Compound  Case  Method  Remark  Result
InGaZnO4 (amorphous, low density, 4.75 g/cm³)  O atom (bonded to 2 In, 1 Ga and 1 Zn; 2.65 Å from the defect) at an O vacancy holding two H (charge +2; as one H on metal and a hydroxyl; the missing O was bonded to 1 Ga and 2 Zn; nearest metals Ga at 1.8 Å, Zn at 2.5 Å, Zn at 2.8 Å, In at 3.1 Å and Ga at 3.7 Å)  LAK on r2SCAN geometries  such values missed their lab check; a learned potential made the glass  ¹⁷O quadrupolar coupling constant C_Q -2.11 MHz
amorphous In-Ga-Zn-O (In:Ga:Zn = 2:3:1)  O atom (bonded to 1 In and 2 Ga; 3.00 Å from the defect) at interstitial H (charge -1; as H on metal; nearest metals Zn at 1.6 Å, Ga at 2.6 Å, Ga at 2.7 Å, Ga at 3.1 Å and Ga at 3.1 Å)  HSE06 on r2SCAN geometries  such values missed their lab check; a learned potential made the glass; usually not the lowest form at this charge  ¹⁷O quadrupolar coupling constant C_Q 4.68 MHz
amorphous In-Ga-Zn oxide (In:Ga:Zn = 1:2:1)  O atom (bonded to 2 Ga and 1 Zn at 1.87 to 1.91 Å), defect-free, quenched sample 2  LAK on r2SCAN geometries  such values missed their lab check; a learned potential made the glass  ¹⁷O quadrupolar coupling constant C_Q 4.90 MHz
amorphous In-Ga-Zn-O (In:Ga:Zn = 1:3:6)  O atom (bonded to 1 Ga and 3 Zn; 3.75 Å from the defect) at interstitial H (charge -1; as H on metal; nearest metals Zn at 1.6 Å, Zn at 1.7 Å, Ga at 2.3 Å, Zn at 2.9 Å and Zn at 3.0 Å)  HSE06 on r2SCAN geometries  such values missed their lab check; a learned potential made the glass; usually not the lowest form at this charge  ¹⁷O quadrupolar coupling constant C_Q 3.58 MHz
amorphous In-Ga-Zn-O (In:Ga:Zn = 3:1:2)  O atom (bonded to 3 In and 1 Ga; 3.35 Å from the defect) at an O vacancy (charge +2; the missing O was bonded to 3 In and 1 Zn; nearest metals In at 2.4 Å, In at 2.4 Å, In at 2.4 Å, Zn at 2.9 Å and In at 3.2 Å)  LAK on r2SCAN geometries  such values missed their lab check; a learned potential made the glass  ¹⁷O quadrupolar coupling constant C_Q -1.54 MHz
a-InZnO (In:Zn = 1:1)  O atom (bonded to 2 In and 2 Zn; 3.37 Å from the defect) at interstitial H (charge -1; as a hydroxyl; nearest metals Zn at 2.4 Å, Zn at 2.4 Å, Zn at 2.5 Å, In at 2.7 Å and In at 3.0 Å)  LAK on r2SCAN geometries  such values missed their lab check; a learned potential made the glass; it may ionize in a larger cell; metals trap two of the electrons, and in HSE06 such forms are almost never as stable as charge +1  ¹⁷O quadrupolar coupling constant C_Q 2.27 MHz
Ga2O3 in the amorphous phase  O atom (bonded to 3 Ga; 2.50 Å from the defect) at an O vacancy holding two H (charge 0; as two H on metals; the missing O was bonded to 3 Ga; nearest metals Ga at 1.7 Å, Ga at 1.9 Å, Ga at 2.1 Å, Ga at 2.9 Å and Ga at 3.2 Å)  HSE06 on r2SCAN geometries  such values missed their lab check; a learned potential made the glass  ¹⁷O quadrupolar coupling constant C_Q 5.79 MHz
amorphous In-Ga oxide (In:Ga = 1:5)  O atom (bonded to 3 Ga; 2.59 Å from the defect) at an O vacancy (charge 0; the missing O was bonded to 3 Ga; nearest metals Ga at 1.5 Å, Ga at 1.6 Å, Ga at 2.3 Å, In at 3.1 Å and Ga at 3.4 Å)  r2SCAN  such values missed their lab check; a learned potential made the glass  ¹⁷O quadrupolar coupling constant C_Q 6.58 MHz; η_Q 0.51
amorphous In-Ga-Zn-O (In:Ga:Zn = 2:1:2)  O atom (bonded to 1 In and 3 Zn at 1.97 to 2.15 Å), non-defective cell, melt-quench realization 1  HSE06 on r2SCAN geometries  such values missed their lab check; a learned potential made the glass; the sign means little, as η is near 1  ¹⁷O quadrupolar coupling constant C_Q -2.27 MHz
amorphous In-Ga-Zn-O (In:Ga:Zn = 2:1:1)  O atom (bonded to 2 In and 1 Ga; 3.66 Å from the defect) at an O vacancy holding one H (charge -1; as H on metal; the missing O was bonded to 2 In and 1 Ga; nearest metals In at 1.9 Å, Ga at 2.1 Å, In at 2.3 Å, Zn at 2.7 Å and Zn at 3.2 Å)  HSE06 on r2SCAN geometries  such values missed their lab check; a learned potential made the glass; it may ionize in a larger cell; metals trap two of the electrons, and in HSE06 such forms are almost never as stable as charge +1  ¹⁷O quadrupolar coupling constant C_Q 6.21 MHz
amorphous In-Ga-Zn-O (In:Ga:Zn = 10:1:1)  O atom (bonded to 3 In; 3.35 Å from the defect) at interstitial H (charge -1; as H on metal; nearest metals In at 1.7 Å, In at 2.2 Å, Zn at 2.3 Å, Zn at 3.4 Å and In at 3.5 Å)  LAK on r2SCAN geometries  such values missed their lab check; a learned potential made the glass; usually not the lowest form at this charge; includes a lasting rearrangement of the glass  ¹⁷O quadrupolar coupling constant C_Q 5.68 MHz
amorphous In-Ga-Zn oxide (In:Ga:Zn = 1:1:2)  O atom (bonded to 2 In and 2 Zn; 2.63 Å from the defect) at an O vacancy (charge +2; the missing O was bonded to 3 In and 1 Zn; nearest metals In at 2.1 Å, In at 2.2 Å, Zn at 2.4 Å, In at 2.8 Å and Zn at 3.5 Å)  HSE06 on r2SCAN geometries  such values missed their lab check; a learned potential made the glass; includes a lasting rearrangement of the glass  ¹⁷O quadrupolar coupling constant C_Q -3.62 MHz